crystal & symmetry & case & theory & remark & result \\
\hline
monoclinic PbTi$_4$O$_9$ & No. 5 & - & vdW-DF3-opt2 & - & electron effective mass 3.31 m_e \\
rhombohedral Zr$_3$SeS$_5$ & No. 146 & -0.5% biaxial strain in the (0001) plane & rVV10 & without LO-TO splitting & highest optical phonon frequency at Γ 308 cm⁻¹ \\
tetragonal Pt$_2$CuZn & No. 139 & - & PET-OMAD-S (machine-learned potential) & - & lowest optical phonon frequency at Γ (imaginary shown as negative) 100.7 cm⁻¹ \\
tetragonal LaPtSiN & No. 129 & - & HSE06 & - & calculated energy gap 0.0 eV \\
Hf2V2C3N & Pmmm & - & LDA (VWN) & - & density of states within about 0.2 eV of the Fermi energy 0.395 states/eV per atom \\
monoclinic ZrTaTiSi$_6$ & No. 3 & - & r2SCAN & - & D$_{calc}$ 6.020 g/cm3; average nearest-neighbour interatomic distance 2.585 angstrom; lattice parameter along the a axis 4.810 angstrom; unit cell dimension b 6.673 angstrom; lattice parameter c 4.825 angstrom; β (conventional cell) 119.5 degrees \\
Mo4S3SeTe4 & P3m1 & - & r2SCAN+rVV10 & - & E$_{form}$ -0.6 eV per atom \\
orthorhombic WRuIrCu & No. 47 & - & WC & - & density of states within about 0.2 eV of the Fermi energy 0.556 states/eV per atom; average electron speed at the Fermi level 3.572 10⁵ m/s \\